Computed values

the Co-Sn compound CoSn$_8$ [#189] was studied in r2SCAN, where its a-axis lattice constant equals 8.081 Å, its lattice constant c equals 4.016 Å, its mass per unit volume equals 7.375 g/cm³ and its avg. NN distance r$_{NN}$ equals 2.853 Å.
AsNO [#24] was studied in HSE06, where its volume equals 15.1 Å³/atom.